compound, system, method, remark, result
amorphous HfO2 with 6.7 OH per 100 Å² of surface, "reaction O-H* + GaMe3 → O-GaMe2* + CH4 (GaMe3 = trimethylgallium) at a full inhibitor layer of aniline (bound by aniline + OH* → C6H6N* + H2O; 4.2 per nm²), less one molecule per cell,, 1.19 nm² supercell, gas pressure 10 Pa", transition-state theory on optB88-vdW//r²SCAN+rVV10, not checked against measurements; one patch of a glass that a learned potential made; with estimated vibrations, "log10(r_net / s⁻¹) per site at 150 °C, competing reactions neglected -1.0; log10(r_net / s⁻¹) per site at 250 °C, competing reactions neglected -1.4; log10(r_net / s⁻¹) per site at 350 °C, competing reactions neglected -1.7"
bare TiN(100) surface, "reaction [C6H6N]* + CCTBA → [C6H6N]Co2(CO)5(C6H10)* + CO (CCTBA = dicobalt hexacarbonyl tert-butylacetylene) at a full inhibitor layer of aniline (bound by aniline → C6H6N* + ½ H2; 4.5 per nm²), 1.78 nm² supercell, gas pressure 10 Pa", transition-state theory on optB88-vdW//r²SCAN+rVV10, "not checked against measurements; from a constrained structure, not a true saddle; with estimated vibrations", "log10 of the first-order rate constant for reaction of the adsorbed species, in s⁻¹, at 250 °C -42.2"